Computed values

unimolecular decomposition of SiCl(NH₂)₂(g) to Si(NH₂)₂(g) and Cl(g) / r²SCAN-D4//ωB97X-D3(BJ) (remark: not checked against measurements) / 0 K bond dissociation energy: 3.04 eV
a shorted capacitor of wurtzite AlN (0001) between Mo-ended MoN(0001) electrodes, 8 cation planes thick, NiAs-type MoN strained to fit the film, abrupt single-domain model / TASK on r²SCAN+rVV10 geometries (remark: the same calculation in HSE06 missed its lab check) / n-type Schottky barrier with polarisation pointing away from the interface: 3.23 eV / electron SBH at the interface on the head side of the polarization vector: 3.89 eV / Φ_p (P pointing away from the interface): 2.80 eV / hole SBH at the interface on the head side of the polarization vector: 2.13 eV
anatase TiO₂(101), initially without adsorbates, modified by swapping 7.8 O per square nanometre for 2 Cl apiece, removal of one surface atom as TiCl4(g), cell area 1.16 nm² / HSE06//r²SCAN+rVV10 (remark: not checked against measurements; a rebuilt layer, which a real surface needn't reach; an upper bound) / lowest removal energy found among the sites, with any ligands supplied by the surface: 1.24 eV
the gas-phase dissociative ionization e⁻ + SiMe(NCO) → Si(NCO) + CH3⁺ + 2 e⁻ / r²SCAN-D4//ωB97X-D3(BJ) (remark: not checked against measurements) / thermochemical threshold E_th(0 K): 13.02 eV
gaseous Ru(O)H⁻, triplet, anion of: hydridooxoruthenium / ωB97X-D3(BJ) (remark: a ground state's spin is unsure) / internuclear separation R(Ru–O): 1.686 angstrom / internuclear separation R(Ru–H): 1.631 angstrom / angle subtended at Ru by H and O: 114 deg
Pca21-phase Hf₀.₅Zr₀.₅O₂ doped with 12.5% Gd and 6.25% Ti (cation-site basis) and containing 3.12% compensating O vacancies (O-site basis), zero external stress, one Hf₁₃Zr₁₃Gd₄Ti₂O₆₂ SQS supercell, one domain, index 1 for the long axis and 3 for the polar axis, pointing along P relative to fluorite / r2SCAN (remark: not checked against measurements; the polar phase is strongly distorted) / elastic stiffness constant C44: 73 GPa / elastic stiffness constant C55: 64 GPa / elastic stiffness constant C66: 84 GPa
a free-standing (111) film of 5 cation layers cut from cubic (Fm-3m) HfO2, bare, held to its symmetry / r²SCAN on r²SCAN+rVV10 geometries (remark: not checked against measurements) / polymorph energy of the bulk from which the slab was cut, measured from the monoclinic (P21/c) bulk: 233.2 meV per cation
formation of CHCHCH* and C2* from CHCHCHCC* on the Si-terminated (111) face of CoSi₂ precoated with silicon at 16.1 at./nm², A = 1.12 nm² / harmonic transition-state theory on rev-vdW-DF2 (remark: this method missed its lab check on clean surfaces' barriers; the surface itself rearranges) / log10 of the forward rate coefficient in s⁻¹ at 200 °C: -3.1 / log10 of the forward rate coefficient in s⁻¹ at 300 °C: -0.2 / log10 of the forward rate coefficient in s⁻¹ at 400 °C: 1.8
adsorption system SiH₃OC(CH₃)(CHC(CH₃)(O)) on platinum (111) / RPBE//rev-vdW-DF2 (remark: the same calculation in rev-vdW-DF2 missed its lab check; a lower, chelated state may have been missed) / E_ads (negative if bound): 0.70 eV / reaction energy of formation from gaseous CH₄, H₂O, SiH₄ and H₂: 6.91 eV
bare Mo(110), bis(ethylbenzene)molybdenum adsorbed on a full inhibitor layer of aniline (bound by aniline → C6H6N* + ½ H2; 2.6 per nm²), 1.54 nm² cell / transition-state theory on optB88-vdW//r²SCAN+rVV10 (remark: not checked against measurements; a structure isn't fully relaxed; with estimated vibrations) / Arrhenius activation energy for molecular desorption (250 °C): 0.98 eV / log10(k_des/s⁻¹) for molecular desorption at 150 °C: 6.7 / log10(k_des/s⁻¹) for molecular desorption at 250 °C: 9.0 / log10(k_des/s⁻¹) for molecular desorption at 350 °C: 10.5
a single Cu adatom on Cu(100) / transition-state theory on RPBE with r²SCAN+rVV10's prefactor (remark: the same calculation in r2SCAN+rVV10 missed its lab check on barriers) / per-path rate constant for hopping in the lowest-barrier direction at 25 °C: 7600 s⁻¹ / per-path rate constant for hopping in the lowest-barrier direction at 100 °C: 420000 s⁻¹ / per-path rate constant for hopping in the lowest-barrier direction at 250 °C: 4.1e+07 s⁻¹ / per-path rate constant for hopping in the lowest-barrier direction at 400 °C: 5.2e+08 s⁻¹
rutile-phase TiO₂, (111) film strained 50% of the way to the lattice of SnO2, space group Cc, the ideal rutile cell's axes a ≤ b, single domain at 0 K and fixed strain / r²SCAN+rVV10 with PBEsol's Born charges and ε∞ (remark: this method missed its lab check; the cell is polar, so this may be a frozen ferroelectric's response; undoped rutile TiO2 comes out much too soft) / orientationally averaged static dielectric constant: 228 / out-of-plane ε(0): 268 / static relative permittivity along the a axis: 154 / ε_b(0): 154 / static ε_r along c: 374